MACE-MPA-0 (machine-learned potential) gives hexagonal TiPdAl in P6_3/mmc a G_VRH of 46.50 GPa, a Hill Young's modulus E_H of 124.5 GPa, an elastic stiffness c11 of 250.2 GPa, an elastic stiffness c12 of 116.7 GPa, an elastic stiffness c13 of 83.42 GPa and an elastic stiffness c33 of 147.1 GPa.